Task: estimate the r2SCAN+rVV10 result for amorphous Si17.5Al11.7B7.3O63.5 (remark: a learned potential made the glass).
Answer: isochoric specific heat capacity from harmonic phonons at 100 K 0.273 J g⁻¹ K⁻¹, isochoric specific heat capacity from harmonic phonons at 150 K 0.431 J g⁻¹ K⁻¹, isochoric specific heat capacity from harmonic phonons at 200 K 0.566 J g⁻¹ K⁻¹, isochoric specific heat capacity from harmonic phonons at 250 K 0.680 J g⁻¹ K⁻¹, isochoric specific heat capacity from harmonic phonons at 300 K 0.776 J g⁻¹ K⁻¹ and isochoric specific heat capacity from harmonic phonons at 400 K 0.922 J g⁻¹ K⁻¹

Task: estimate the r2SCAN+rVV10 result for glassy Hf0.74La0.17Si0.09O1.166N0.5 (remark: a learned potential made the glass).
Answer: isochoric specific heat capacity from harmonic phonons at 100 K 0.122 J g⁻¹ K⁻¹, isochoric specific heat capacity from harmonic phonons at 150 K 0.175 J g⁻¹ K⁻¹, isochoric specific heat capacity from harmonic phonons at 200 K 0.217 J g⁻¹ K⁻¹, isochoric specific heat capacity from harmonic phonons at 250 K 0.249 J g⁻¹ K⁻¹, isochoric specific heat capacity from harmonic phonons at 300 K 0.273 J g⁻¹ K⁻¹ and isochoric specific heat capacity from harmonic phonons at 400 K 0.303 J g⁻¹ K⁻¹

Task: estimate the r2SCAN+rVV10 result for amorphous Si:H (9 at.% H, density 2.364 g/cm³) (remark: a learned potential made the glass).
Answer: isochoric specific heat capacity from harmonic phonons at 100 K 0.300 J g⁻¹ K⁻¹, isochoric specific heat capacity from harmonic phonons at 150 K 0.464 J g⁻¹ K⁻¹, isochoric specific heat capacity from harmonic phonons at 200 K 0.591 J g⁻¹ K⁻¹, isochoric specific heat capacity from harmonic phonons at 250 K 0.681 J g⁻¹ K⁻¹, isochoric specific heat capacity from harmonic phonons at 300 K 0.744 J g⁻¹ K⁻¹ and isochoric specific heat capacity from harmonic phonons at 400 K 0.820 J g⁻¹ K⁻¹

Task: estimate the r2SCAN+rVV10 result for glassy (TiO2)0.693(Nb2O5)0.242(La2O3)0.065 (remark: a learned potential made the glass).
Answer: isochoric specific heat capacity from harmonic phonons at 100 K 0.212 J g⁻¹ K⁻¹, isochoric specific heat capacity from harmonic phonons at 150 K 0.328 J g⁻¹ K⁻¹, isochoric specific heat capacity from harmonic phonons at 200 K 0.418 J g⁻¹ K⁻¹, isochoric specific heat capacity from harmonic phonons at 250 K 0.486 J g⁻¹ K⁻¹, isochoric specific heat capacity from harmonic phonons at 300 K 0.536 J g⁻¹ K⁻¹ and isochoric specific heat capacity from harmonic phonons at 400 K 0.602 J g⁻¹ K⁻¹

Task: estimate the r2SCAN+rVV10 result for amorphous Ti55Ta45 oxide (remark: a learned potential made the glass).
Answer: isochoric specific heat capacity from harmonic phonons at 500 K 0.491 J g⁻¹ K⁻¹ and isochoric specific heat capacity from harmonic phonons at 600 K 0.510 J g⁻¹ K⁻¹

Q: What does r²SCAN give for amorphous iron-germanium-boron (64 at.% Fe, 11 at.% Ge and 25 at.% B) (remark: a learned potential made the glass)?
A: The isochoric specific heat capacity from harmonic phonons at 100 K is 0.227 J g⁻¹ K⁻¹, the isochoric specific heat capacity from harmonic phonons at 150 K is 0.324 J g⁻¹ K⁻¹, the isochoric specific heat capacity from harmonic phonons at 200 K is 0.385 J g⁻¹ K⁻¹, the isochoric specific heat capacity from harmonic phonons at 250 K is 0.425 J g⁻¹ K⁻¹, the isochoric specific heat capacity from harmonic phonons at 300 K is 0.452 J g⁻¹ K⁻¹ and the isochoric specific heat capacity from harmonic phonons at 400 K is 0.483 J g⁻¹ K⁻¹.

Task: estimate the r2SCAN+rVV10 result for amorphous germanium-arsenic-selenium (42 at.% Ge, 24 at.% As and 34 at.% Se) (remark: a learned potential made the glass).
Answer: isochoric specific heat capacity from harmonic phonons at 100 K 0.223 J g⁻¹ K⁻¹, isochoric specific heat capacity from harmonic phonons at 150 K 0.271 J g⁻¹ K⁻¹, isochoric specific heat capacity from harmonic phonons at 200 K 0.294 J g⁻¹ K⁻¹, isochoric specific heat capacity from harmonic phonons at 250 K 0.306 J g⁻¹ K⁻¹, isochoric specific heat capacity from harmonic phonons at 300 K 0.314 J g⁻¹ K⁻¹ and isochoric specific heat capacity from harmonic phonons at 400 K 0.321 J g⁻¹ K⁻¹

Task: estimate the r2SCAN+rVV10 result for amorphous silicon-nitrogen-oxygen (52 at.% Si, 38 at.% N and 10 at.% O, density 2.454 g/cm³) (remark: a learned potential made the glass).
Answer: isochoric specific heat capacity from harmonic phonons at 500 K 0.939 J g⁻¹ K⁻¹ and isochoric specific heat capacity from harmonic phonons at 600 K 0.995 J g⁻¹ K⁻¹

Task: estimate the r2SCAN+rVV10 result for amorphous Ga30Se70 (remark: a learned potential made the glass).
Answer: isochoric specific heat capacity from harmonic phonons at 500 K 0.321 J g⁻¹ K⁻¹ and isochoric specific heat capacity from harmonic phonons at 600 K 0.323 J g⁻¹ K⁻¹

Q: What does r2SCAN+rVV10 give for amorphous Hf60Ba35Sc5 oxide (remark: a learned potential made the glass)?
A: The isochoric specific heat capacity from harmonic phonons at 500 K is 0.326 J g⁻¹ K⁻¹ and the isochoric specific heat capacity from harmonic phonons at 600 K is 0.335 J g⁻¹ K⁻¹.

Task: estimate the r2SCAN+rVV10 result for amorphous Si16.7B13.8Na10.2O59.3 (remark: a learned potential made the glass).
Answer: isochoric specific heat capacity from harmonic phonons at 500 K 1.08 J g⁻¹ K⁻¹ and isochoric specific heat capacity from harmonic phonons at 600 K 1.15 J g⁻¹ K⁻¹

Task: estimate the r2SCAN+rVV10 result for amorphous La/Ta-doped HfO2 (5 cation % La and 5 cation % Ta) (remark: a learned potential made the glass).
Answer: isochoric specific heat capacity from harmonic phonons at 100 K 0.117 J g⁻¹ K⁻¹, isochoric specific heat capacity from harmonic phonons at 150 K 0.173 J g⁻¹ K⁻¹, isochoric specific heat capacity from harmonic phonons at 200 K 0.216 J g⁻¹ K⁻¹, isochoric specific heat capacity from harmonic phonons at 250 K 0.249 J g⁻¹ K⁻¹, isochoric specific heat capacity from harmonic phonons at 300 K 0.273 J g⁻¹ K⁻¹ and isochoric specific heat capacity from harmonic phonons at 400 K 0.303 J g⁻¹ K⁻¹

Task: estimate the r2SCAN+rVV10 result for amorphous silver-antimony-selenium (7 at.% Ag, 43 at.% Sb and 50 at.% Se) (remark: a learned potential made the glass).
Answer: isochoric specific heat capacity from harmonic phonons at 100 K 0.197 J g⁻¹ K⁻¹, isochoric specific heat capacity from harmonic phonons at 150 K 0.223 J g⁻¹ K⁻¹, isochoric specific heat capacity from harmonic phonons at 200 K 0.234 J g⁻¹ K⁻¹, isochoric specific heat capacity from harmonic phonons at 250 K 0.240 J g⁻¹ K⁻¹, isochoric specific heat capacity from harmonic phonons at 300 K 0.243 J g⁻¹ K⁻¹ and isochoric specific heat capacity from harmonic phonons at 400 K 0.247 J g⁻¹ K⁻¹

Q: What does r2SCAN+rVV10 give for amorphous Si21.5O54.8Na23.7 (remark: a learned potential made the glass; the cells have voids)?
A: The isochoric specific heat capacity from harmonic phonons at 500 K is 1.04 J g⁻¹ K⁻¹ and the isochoric specific heat capacity from harmonic phonons at 600 K is 1.08 J g⁻¹ K⁻¹.

Task: estimate the r2SCAN+rVV10 result for amorphous Hf17.3Y12.6Al4Ti2.2O63.9 (remark: a learned potential made the glass).
Answer: isochoric specific heat capacity from harmonic phonons at 500 K 0.409 J g⁻¹ K⁻¹ and isochoric specific heat capacity from harmonic phonons at 600 K 0.422 J g⁻¹ K⁻¹

Task: estimate the r2SCAN+rVV10 result for amorphous Zr42Hf25Ti25Ta8 oxide (remark: a learned potential made the glass).
Answer: isochoric specific heat capacity from harmonic phonons at 500 K 0.473 J g⁻¹ K⁻¹ and isochoric specific heat capacity from harmonic phonons at 600 K 0.490 J g⁻¹ K⁻¹

Q: What does r2SCAN+rVV10 give for amorphous Ge5Te2Se3 (remark: a learned potential made the glass)?
A: The isochoric specific heat capacity from harmonic phonons at 100 K is 0.212 J g⁻¹ K⁻¹, the isochoric specific heat capacity from harmonic phonons at 150 K is 0.249 J g⁻¹ K⁻¹, the isochoric specific heat capacity from harmonic phonons at 200 K is 0.265 J g⁻¹ K⁻¹, the isochoric specific heat capacity from harmonic phonons at 250 K is 0.274 J g⁻¹ K⁻¹, the isochoric specific heat capacity from harmonic phonons at 300 K is 0.279 J g⁻¹ K⁻¹ and the isochoric specific heat capacity from harmonic phonons at 400 K is 0.284 J g⁻¹ K⁻¹.

Q: What does r2SCAN+rVV10 give for amorphous IZO (In:Zn = 92:8) (remark: a learned potential made the glass)?
A: The isochoric specific heat capacity from harmonic phonons at 100 K is 0.169 J g⁻¹ K⁻¹, the isochoric specific heat capacity from harmonic phonons at 150 K is 0.243 J g⁻¹ K⁻¹, the isochoric specific heat capacity from harmonic phonons at 200 K is 0.299 J g⁻¹ K⁻¹, the isochoric specific heat capacity from harmonic phonons at 250 K is 0.338 J g⁻¹ K⁻¹, the isochoric specific heat capacity from harmonic phonons at 300 K is 0.366 J g⁻¹ K⁻¹ and the isochoric specific heat capacity from harmonic phonons at 400 K is 0.400 J g⁻¹ K⁻¹.

Q: What does r2SCAN+rVV10 give for amorphous IGTO (Sn:In:Ga = 44:39:17) (remark: a learned potential made the glass)?
A: The isochoric specific heat capacity from harmonic phonons at 100 K is 0.164 J g⁻¹ K⁻¹, the isochoric specific heat capacity from harmonic phonons at 150 K is 0.242 J g⁻¹ K⁻¹, the isochoric specific heat capacity from harmonic phonons at 200 K is 0.302 J g⁻¹ K⁻¹, the isochoric specific heat capacity from harmonic phonons at 250 K is 0.348 J g⁻¹ K⁻¹, the isochoric specific heat capacity from harmonic phonons at 300 K is 0.380 J g⁻¹ K⁻¹ and the isochoric specific heat capacity from harmonic phonons at 400 K is 0.422 J g⁻¹ K⁻¹.

Task: estimate the r2SCAN+rVV10 result for amorphous Sn17.2In10.1Al6Zn4.1O62.6 (remark: a learned potential made the glass).
Answer: isochoric specific heat capacity from harmonic phonons at 100 K 0.168 J g⁻¹ K⁻¹, isochoric specific heat capacity from harmonic phonons at 150 K 0.252 J g⁻¹ K⁻¹, isochoric specific heat capacity from harmonic phonons at 200 K 0.318 J g⁻¹ K⁻¹, isochoric specific heat capacity from harmonic phonons at 250 K 0.368 J g⁻¹ K⁻¹, isochoric specific heat capacity from harmonic phonons at 300 K 0.405 J g⁻¹ K⁻¹ and isochoric specific heat capacity from harmonic phonons at 400 K 0.452 J g⁻¹ K⁻¹

Task: estimate the r2SCAN+rVV10 result for amorphous Si45Al32P23 oxide (remark: a learned potential made the glass).
Answer: isochoric specific heat capacity from harmonic phonons at 500 K 0.972 J g⁻¹ K⁻¹ and isochoric specific heat capacity from harmonic phonons at 600 K 1.04 J g⁻¹ K⁻¹

Task: estimate the r2SCAN+rVV10 result for amorphous Ga-doped ZnO (22 cation % Ga) (remark: a learned potential made the glass).
Answer: isochoric specific heat capacity from harmonic phonons at 500 K 0.569 J g⁻¹ K⁻¹ and isochoric specific heat capacity from harmonic phonons at 600 K 0.585 J g⁻¹ K⁻¹

Task: estimate the r2SCAN+rVV10 result for amorphous Si17.2Al9.4Zr9.4Sr4.9O33.1N26 (remark: a learned potential made the glass).
Answer: isochoric specific heat capacity from harmonic phonons at 500 K 0.710 J g⁻¹ K⁻¹ and isochoric specific heat capacity from harmonic phonons at 600 K 0.748 J g⁻¹ K⁻¹

Task: estimate the r2SCAN+rVV10 result for amorphous germanium-silicon-tellurium-selenium (7 at.% Ge, 9 at.% Si, 62 at.% Te and 22 at.% Se) (remark: a learned potential made the glass).
Answer: isochoric specific heat capacity from harmonic phonons at 500 K 0.235 J g⁻¹ K⁻¹ and isochoric specific heat capacity from harmonic phonons at 600 K 0.237 J g⁻¹ K⁻¹

Q: What does r2SCAN+rVV10 give for amorphous Zr51Ti49 oxide (remark: a learned potential made the glass)?
A: The isochoric specific heat capacity from harmonic phonons at 100 K is 0.196 J g⁻¹ K⁻¹, the isochoric specific heat capacity from harmonic phonons at 150 K is 0.319 J g⁻¹ K⁻¹, the isochoric specific heat capacity from harmonic phonons at 200 K is 0.417 J g⁻¹ K⁻¹, the isochoric specific heat capacity from harmonic phonons at 250 K is 0.490 J g⁻¹ K⁻¹, the isochoric specific heat capacity from harmonic phonons at 300 K is 0.543 J g⁻¹ K⁻¹ and the isochoric specific heat capacity from harmonic phonons at 400 K is 0.611 J g⁻¹ K⁻¹.

Task: estimate the r2SCAN+rVV10 result for amorphous Hf33La30Al29Si8 oxide (remark: a learned potential made the glass).
Answer: isochoric specific heat capacity from harmonic phonons at 500 K 0.431 J g⁻¹ K⁻¹ and isochoric specific heat capacity from harmonic phonons at 600 K 0.447 J g⁻¹ K⁻¹

Task: estimate the r2SCAN+rVV10 result for amorphous In18.6Si9.8Ge8O63.6 (remark: a learned potential made the glass).
Answer: isochoric specific heat capacity from harmonic phonons at 100 K 0.190 J g⁻¹ K⁻¹, isochoric specific heat capacity from harmonic phonons at 150 K 0.278 J g⁻¹ K⁻¹, isochoric specific heat capacity from harmonic phonons at 200 K 0.347 J g⁻¹ K⁻¹, isochoric specific heat capacity from harmonic phonons at 250 K 0.401 J g⁻¹ K⁻¹, isochoric specific heat capacity from harmonic phonons at 300 K 0.443 J g⁻¹ K⁻¹ and isochoric specific heat capacity from harmonic phonons at 400 K 0.500 J g⁻¹ K⁻¹

Task: estimate the r2SCAN+rVV10 result for amorphous (Al0.67Y0.33)2O3 (remark: a learned potential made the glass).
Answer: isochoric specific heat capacity from harmonic phonons at 500 K 0.750 J g⁻¹ K⁻¹ and isochoric specific heat capacity from harmonic phonons at 600 K 0.783 J g⁻¹ K⁻¹

Task: estimate the r2SCAN+rVV10 result for amorphous Hf85Al15 oxynitride with 13% N (remark: a learned potential made the glass).
Answer: isochoric specific heat capacity from harmonic phonons at 500 K 0.337 J g⁻¹ K⁻¹ and isochoric specific heat capacity from harmonic phonons at 600 K 0.349 J g⁻¹ K⁻¹

Task: estimate the r2SCAN+rVV10 result for amorphous La23.4Si14.3Al2O47.7N12.7 (remark: a learned potential made the glass).
Answer: isochoric specific heat capacity from harmonic phonons at 100 K 0.181 J g⁻¹ K⁻¹, isochoric specific heat capacity from harmonic phonons at 150 K 0.258 J g⁻¹ K⁻¹, isochoric specific heat capacity from harmonic phonons at 200 K 0.316 J g⁻¹ K⁻¹, isochoric specific heat capacity from harmonic phonons at 250 K 0.360 J g⁻¹ K⁻¹, isochoric specific heat capacity from harmonic phonons at 300 K 0.393 J g⁻¹ K⁻¹ and isochoric specific heat capacity from harmonic phonons at 400 K 0.440 J g⁻¹ K⁻¹

Task: estimate the r2SCAN+rVV10 result for amorphous Si81La19 oxide (remark: a learned potential made the glass).
Answer: isochoric specific heat capacity from harmonic phonons at 100 K 0.225 J g⁻¹ K⁻¹, isochoric specific heat capacity from harmonic phonons at 150 K 0.340 J g⁻¹ K⁻¹, isochoric specific heat capacity from harmonic phonons at 200 K 0.433 J g⁻¹ K⁻¹, isochoric specific heat capacity from harmonic phonons at 250 K 0.511 J g⁻¹ K⁻¹, isochoric specific heat capacity from harmonic phonons at 300 K 0.575 J g⁻¹ K⁻¹ and isochoric specific heat capacity from harmonic phonons at 400 K 0.672 J g⁻¹ K⁻¹

Q: What does r²SCAN give for amorphous tungsten-molybdenum (55 at.% W and 45 at.% Mo) (remark: a learned potential made the glass; some cells are partly ordered)?
A: The isochoric specific heat capacity from harmonic phonons at 100 K is 0.117 J g⁻¹ K⁻¹, the isochoric specific heat capacity from harmonic phonons at 150 K is 0.143 J g⁻¹ K⁻¹, the isochoric specific heat capacity from harmonic phonons at 200 K is 0.155 J g⁻¹ K⁻¹, the isochoric specific heat capacity from harmonic phonons at 250 K is 0.161 J g⁻¹ K⁻¹, the isochoric specific heat capacity from harmonic phonons at 300 K is 0.164 J g⁻¹ K⁻¹ and the isochoric specific heat capacity from harmonic phonons at 400 K is 0.168 J g⁻¹ K⁻¹.